C15H8F2O (Pmn21) was studied in r2SCAN+rVV10, where its F 2p PDOS per atom integrated over occupied states equals 5.3 and its F 2p-band center vs. VBM (occupied states) equals -6.32 eV.

Within r²SCAN, La2AuSn2 (C2/m) is found to have a La 5d PDOS per atom integrated over occupied states of 2.2, an occupied La 5d band center relative to the Fermi level of -2.09 eV, a La 4f PDOS per atom integrated over occupied states of 0.1, an occupied La 4f band center relative to the Fermi level of -1.61 eV, an Au 5d PDOS per atom integrated over occupied states of 9.6 and an occupied Au 5d band center relative to the Fermi level of -5.05 eV.

LiGd2Ru (No. 225) was studied in r²SCAN, where its Gd 5d PDOS per atom integrated over occupied states equals 2.2, its occupied Gd 5d band center relative to the Fermi level equals -1.66 eV, its Gd 4f PDOS per atom integrated over occupied states equals 7.0, its occupied Gd 4f band center relative to the Fermi level equals -5.07 eV, its Ru 4d PDOS per atom integrated over occupied states equals 7.5 and its occupied Ru 4d band center relative to the Fermi level equals -1.72 eV.

Within r²SCAN, NaBa3Eu3Si6O20 (No. 40) is found to have a Ba 5p PDOS per atom integrated over occupied states of 5.9, a Ba 5p-band center vs. VBM (occupied states) of -10.65 eV, a Eu 5d PDOS per atom integrated over occupied states of 1.1, a Eu 5d-band center vs. VBM (occupied states) of -3.05 eV, a Eu 4f PDOS per atom integrated over occupied states of 6.2 and a Eu 4f-band center vs. VBM (occupied states) of -0.90 eV.

Sc3Ga2Al (No. 65) was studied in r²SCAN, where its Sc 3d PDOS per atom integrated over occupied states equals 2.0, its occupied Sc 3d band center relative to the Fermi level equals -2.00 eV, its Ga 4s PDOS per atom integrated over occupied states equals 1.2, its occupied Ga 4s band center relative to the Fermi level equals -6.87 eV, its Ga 4p PDOS per atom integrated over occupied states equals 2.4 and its occupied Ga 4p band center relative to the Fermi level equals -2.78 eV.

AuSn2S (No. 166) was studied in r²SCAN, where its S 3p PDOS per atom integrated over occupied states equals 4.5 and its occupied S 3p band center relative to the Fermi level equals -3.97 eV.

Within r2SCAN+rVV10, Na2SrP2S6·8H2O (No. 15) is found to have a H 1s PDOS per atom integrated over occupied states of 0.4, a H 1s-band center vs. VBM (occupied states) of -7.61 eV, a P 3p PDOS per atom integrated over occupied states of 2.1, a P 3p-band center vs. VBM (occupied states) of -4.35 eV, an O 2p PDOS per atom integrated over occupied states of 5.0 and an O 2p-band center vs. VBM (occupied states) of -4.88 eV.

Within r2SCAN+U, MnZrSnO6 (No. 102) is found to have a Sn 5p PDOS per atom integrated over occupied states of 0.8, a Sn 5p-band center vs. VBM (occupied states) of -4.29 eV, an O 2p PDOS per atom integrated over occupied states of 5.0 and an O 2p-band center vs. VBM (occupied states) of -2.66 eV.

WPtCu (P4/nmm) was studied in r²SCAN, where its W 5d PDOS per atom integrated over occupied states equals 4.9, its occupied W 5d band center relative to the Fermi level equals -3.18 eV, its Pt 5d PDOS per atom integrated over occupied states equals 8.9, its occupied Pt 5d band center relative to the Fermi level equals -4.09 eV, its Cu 3d PDOS per atom integrated over occupied states equals 9.8 and its occupied Cu 3d band center relative to the Fermi level equals -2.51 eV.

Within r2SCAN+rVV10, C7H7CoNO6 (C2/c) is found to have a N 2p PDOS per atom integrated over occupied states of 3.2, a N 2p-band center vs. VBM (occupied states) of -5.37 eV, a H 1s PDOS per atom integrated over occupied states of 0.5, a H 1s-band center vs. VBM (occupied states) of -7.74 eV, a Co 3d PDOS per atom integrated over occupied states of 7.2 and a Co 3d-band center vs. VBM (occupied states) of -1.79 eV.

Nb6MnAs2 (P-62m) was studied in r²SCAN, where its As 4p PDOS per atom integrated over occupied states equals 3.5 and its occupied As 4p band center relative to the Fermi level equals -4.91 eV.

Within r2SCAN+U, MgMnTi(PO4)3 (No. 9) is found to have a Mn 3d PDOS per atom integrated over occupied states of 4.8, a Mn 3d-band center vs. VBM (occupied states) of -3.85 eV, a Ti 3d PDOS per atom integrated over occupied states of 1.9, a Ti 3d-band center vs. VBM (occupied states) of -5.08 eV, a P 3p PDOS per atom integrated over occupied states of 1.0 and a P 3p-band center vs. VBM (occupied states) of -6.30 eV.

Ca2ZrMoO6 (No. 2) was studied in r2SCAN+U, where its Zr 4d PDOS per atom integrated over occupied states equals 1.9, its Zr 4d-band center vs. VBM (occupied states) equals -4.51 eV, its Mo 4d PDOS per atom integrated over occupied states equals 3.7, its Mo 4d-band center vs. VBM (occupied states) equals -3.86 eV, its O 2p PDOS per atom integrated over occupied states equals 5.1 and its O 2p-band center vs. VBM (occupied states) equals -3.54 eV.

Within r²SCAN, Ba(SeH)F (No. 38) is found to have a Ba 5p PDOS per atom integrated over occupied states of 6.0, a Ba 5p-band center vs. VBM (occupied states) of -11.68 eV, a H 1s PDOS per atom integrated over occupied states of 0.6, a H 1s-band center vs. VBM (occupied states) of -4.52 eV, a Se 4p PDOS per atom integrated over occupied states of 4.9 and a Se 4p-band center vs. VBM (occupied states) of -1.54 eV.

V4AuGeC2 (P-6m2) was studied in r²SCAN, where its V 3d PDOS per atom integrated over occupied states equals 3.9, its occupied V 3d band center relative to the Fermi level equals -2.76 eV, its Au 5d PDOS per atom integrated over occupied states equals 9.6, its occupied Au 5d band center relative to the Fermi level equals -4.99 eV, its Ge 4s PDOS per atom integrated over occupied states equals 1.4 and its occupied Ge 4s band center relative to the Fermi level equals -9.28 eV.

Within r²SCAN, PtCuGa4 (No. 123) is found to have a Ga 4p PDOS per atom integrated over occupied states of 2.1 and an occupied Ga 4p band center relative to the Fermi level of -3.87 eV.